Computed values

r2SCAN on HSE06 geometries run on o-HfO2 (Pca21), H interstitial (H_i), charge 0, spin 1/2, about C1 symmetry, nucleus: O with 4 Hf at 2.11 to 2.27 Å, 2.62 Å from the atom with the most spin (remark: this charge is never the stable one; the electron may be partly the host's own; in a test radical the isotropic part was over 25% off the all-electron value) finished: a_iso(¹⁷O) = -27.7 MHz, electron–nuclear dipolar coupling constant T for ¹⁷O (A∥ = A_iso + 2T) = -8.73 MHz
PBEsol on HSE06 geometries run on beta-Ga2O3 (C2/m), substitutional Co on the Ga site (Co_Ga), charge +1, spin 1/2, on the Ga site with 6 O at a mean 2.00 Å, about Cs symmetry, nucleus: O with 3 Ga at 1.91 to 2.10 Å and 1 Co at 1.95 Å, 1.95 Å from the atom with the most spin, mean of 2 alike finished: a_iso(¹⁷O) = -0.29 MHz, electron–nuclear dipolar coupling constant T for ¹⁷O (A∥ = A_iso + 2T) = 2.13 MHz, eQV_zz/h at the ¹⁷O nucleus = -3.69 MHz, N↑ − N↓ in the atom's Voronoi cell = -0.007 electrons
HSE06 hybrid DFT run on corundum (Al2O3), O–O defect pair (O_i–O_i), charge -1, spin 1/2, about C1 symmetry, nucleus: O with 3 Al at 1.82 to 1.92 Å and 1 O at 1.90 Å, part of the defect, 1.9 Å from the atom with the most spin (remark: this charge is never the stable one) finished: a_iso(¹⁷O) = -56.3 MHz, electron–nuclear dipolar coupling constant T for ¹⁷O (A∥ = A_iso + 2T) = -78.2 MHz, eQV_zz/h at the ¹⁷O nucleus = -5.61 MHz, asymmetry parameter η = 0.49, N↑ − N↓ in the atom's Voronoi cell = 0.440 electrons, atomic s spin population ρ_s (PAW sphere) = 0.010 electrons
r2SCAN on HSE06 geometries run on α-quartz SiO2 (P3221), N–Mg defect pair (N_O–Mg_Si), charge -1, spin 1, about C1 symmetry, nucleus: O with 1 Si at 1.56 Å and 1 Mg at 1.86 Å, 2.85 Å from the atom with the most spin (remark: in a test radical the isotropic part was over 25% off the all-electron value) finished: a_iso(¹⁷O) = -10.1 MHz, electron–nuclear dipolar coupling constant T for ¹⁷O (A∥ = A_iso + 2T) = -4.52 MHz
PBEsol on HSE06 geometries run on ordered Hf0.5Zr0.5O2 (Pc), substitutional Mg on the Hf site (Mg_Hf), polar orthorhombic phase, Hf and Zr in alternate (001) planes, charge -1, spin 1/2, about C1 symmetry, nucleus: O with 1 Hf at 2.06 Å and 2 Zr at 2.06 to 2.16 Å, 2.83 Å from the atom with the most spin finished: a_iso(¹⁷O) = -1.45 MHz, electron–nuclear dipolar coupling constant T for ¹⁷O (A∥ = A_iso + 2T) = -3.43 MHz, eQV_zz/h at the ¹⁷O nucleus = -1.09 MHz, N↑ − N↓ in the atom's Voronoi cell = 0.020 electrons
DD-PBE0 on HSE06 geometries run on bixbyite In2O3 (Ia-3), O–Si defect pair (O_i–Si_In), charge 0, spin 1/2, on the In site with 6 O at a mean 2.19 Å, about C1 symmetry, nucleus: O with 4 In at 2.14 to 2.28 Å, 2.6 Å from the atom with the most spin (remark: this charge is never the stable one) finished: a_iso(¹⁷O) = -8.40 MHz, electron–nuclear dipolar coupling constant T for ¹⁷O (A∥ = A_iso + 2T) = -5.24 MHz, eQV_zz/h at the ¹⁷O nucleus = 2.06 MHz, N↑ − N↓ in the atom's Voronoi cell = 0.027 electrons
HSE06 hybrid DFT run on wurtzite ZnO, vacancy–In defect pair (Va_Zn–In_Zn), charge +1, spin 1, about Cs symmetry, nucleus: O with 4 Zn at 1.96 to 1.98 Å, 3.02 Å from the atom with the most spin, mean of 2 alike finished: a_iso(¹⁷O) = -1.90 MHz, electron–nuclear dipolar coupling constant T for ¹⁷O (A∥ = A_iso + 2T) = -2.76 MHz, eQV_zz/h at the ¹⁷O nucleus = -0.56 MHz, asymmetry parameter η = 0.31, N↑ − N↓ in the atom's Voronoi cell = 0.029 electrons, atomic s spin population ρ_s (PAW sphere) = 0.001 electrons
DD-PBE0 on HSE06 geometries run on anatase (TiO2), substitutional Cu on the Ti site (Cu_Ti), charge +1, spin 2, about Cs symmetry, nucleus: O with 3 Ti at 1.90 to 2.04 Å, 3.87 Å from the atom with the most spin, mean of 2 alike (remark: a lower, rearranged state exists) finished: a_iso(¹⁷O) = -2.75 MHz, electron–nuclear dipolar coupling constant T for ¹⁷O (A∥ = A_iso + 2T) = -2.31 MHz, eQV_zz/h at the ¹⁷O nucleus = 1.36 MHz, N↑ − N↓ in the atom's Voronoi cell = 0.060 electrons
PBEsol on HSE06 geometries run on Ga1 In1 O4 Zn1 (P2/m), substitutional Os on the Ga site (Os_Ga), Ga and Zn ordered in rows, charge +3, spin 1, about Cs symmetry, nucleus: O with 1 Ga at 1.93 Å, 1 Os at 2.06 Å and 2 Zn at 2.10 Å, 2.06 Å from the atom with the most spin finished: a_iso(¹⁷O) = 1.65 MHz, electron–nuclear dipolar coupling constant T for ¹⁷O (A∥ = A_iso + 2T) = 1.46 MHz, N↑ − N↓ in the atom's Voronoi cell = 0.041 electrons
PBEsol on HSE06 geometries run on A-type La2O3, vacant La site (Va_La), charge -2, spin 1/2, about Cs symmetry, nucleus: O with 4 La at 2.36 to 2.55 Å and 1 O at 2.41 Å, part of the defect, 2.41 Å from the atom with the most spin (remark: this charge is never the stable one; the state is in doubt) finished: a_iso(¹⁷O) = -26.4 MHz, electron–nuclear dipolar coupling constant T for ¹⁷O (A∥ = A_iso + 2T) = -47.5 MHz, eQV_zz/h at the ¹⁷O nucleus = -5.38 MHz, N↑ − N↓ in the atom's Voronoi cell = 0.315 electrons
DD-PBE0 on HSE06 geometries run on monoclinic ZrO2 (P21/c), vacancy of O next to a vacancy of Zr, charge -3, spin 1/2, on the O site with 3 Zr at a mean 2.09 Å, about C1 symmetry, nucleus: O with 4 Zr at 2.11 to 2.30 Å, 2.11 Å from the atom with the most spin finished: a_iso(¹⁷O) = -3.46 MHz, electron–nuclear dipolar coupling constant T for ¹⁷O (A∥ = A_iso + 2T) = -1.86 MHz, eQV_zz/h at the ¹⁷O nucleus = -0.86 MHz, N↑ − N↓ in the atom's Voronoi cell = 0.013 electrons
r2SCAN on HSE06 geometries run on tetragonal SrTiO3 (I4/mcm), Mg on Ti's site, charge -1, spin 1/2, about C1 symmetry, nucleus: O with 2 Ti at 1.88 to 2.03 Å and 2 Sr at 2.63 to 2.66 Å, 2.77 Å from the atom with the most spin (remark: this charge is never the stable one; some of the distortion may be the host's own; in a test radical the isotropic part was over 25% off the all-electron value) finished: a_iso(¹⁷O) = -2.97 MHz, electron–nuclear dipolar coupling constant T for ¹⁷O (A∥ = A_iso + 2T) = -4.22 MHz